Computed values

formula	symmetry	system	method	remark	result	measured
Lu$_3$O	R$\bar{3}$c	-	MACE-MPA-0 (machine-learned potential)	-	V/N 21.1 Å3/atom	-
CsUO$_3$Br	P2$_1$/m	uniaxial [010] strain of +1%	PBEsol	without LO-TO splitting	maximum zone-center phonon frequency (no LO-TO splitting) 820 1/cm	-
Ti5Ta	P-62m	-	r2SCAN+rVV10	-	computed band gap E$_g$ 0.00 eV	-
Rh$_3$CuZn$_4$	Cmcm	-	LDA	-	computed band gap E$_g$ 0.00 eV	-
CdSnBr$_6$	P$\bar{3}$	-	PBEsol+D3	doubtful: it includes the strain energy of another functional's geometry	formation energy per atom -1.00 eV atom⁻¹	-
Sb$_6$WO$_{12}$	R$\bar{3}$	-	PET-OMat-S (machine-learned potential)	-	bulk elastic modulus 13 GPa	-
Lu2Mo2C3	C2/m	+1.5% biaxial strain in the (001) plane, other dimensions held	PBEsol+SOC	-	computed band gap E$_g$ 0.00 eV	-
TaWV2C4	C2/m	-	PET-OMat-S (machine-learned potential)	-	softest optical mode frequency at q = 0 (negative if unstable) -97.51 1/cm	-
Cd$_4$Mg$_3$S$_6$Se	R3m	-	HSE06	-	computed band gap E$_g$ 2.61 eV	-
rock-salt cadmium telluride	Fm$\bar{3}$m	biaxial ε$_∥$ = -0.75%, (110) plane	r2SCAN	-	crystallographic density D$_x$ 7.133 g cm⁻³; mean distance to the closest neighbouring atom 3.020 angstrom; min. Cd–1NN distance 3.020 angstrom; maximum distance from Cd to its first-shell neighbors 3.042 angstrom; strain perpendicular to the (110) plane 0.718 %	unstrained CdTe (F-43m): density = 5.8 g/cm³ (approximate, rounded value)
LiAuBr$_2$	R$\bar{3}$m	-	rVV10	-	harmonic mean of the directional hole effective masses 1.266 m0	-
Ti5In3	P63/mcm	-	r2SCAN	-	crystallographic density D$_x$ 6.322 g cm⁻³; mean distance to the closest neighbouring atom 2.762 angstrom; a 8.063 angstrom; cell parameter along the c axis 5.446 angstrom; average In-site bond length (11 nearest neighbors) 2.942 angstrom	-